Computed values

compound & system & theory & remark & result \\
\hline
the reaction Al(C2H5)(acac)* → Al(C2H5)* + acac* on Al/Ir-terminated IrAl(110) & acac: acetylacetonate & RPBE//rev-vdW-DF2 & the saddle has no imaginary mode on a rigid slab; the surface itself rearranges; a much lower path may exist & activation energy (Ea) relative to the adsorbed reactant state 1.28 eV \\
SiFI₃(a) → SiFI₂(a) + I(a) on the Si-terminated (101̄2) face of TaSi₂ & - & r2SCAN+rVV10//rev-vdW-DF2 & the same calculation in rev-vdW-DF2 missed its lab check & activation energy (Ea) relative to the adsorbed reactant state 0.22 eV; ETS − E(gas-phase reactant) -0.42 eV \\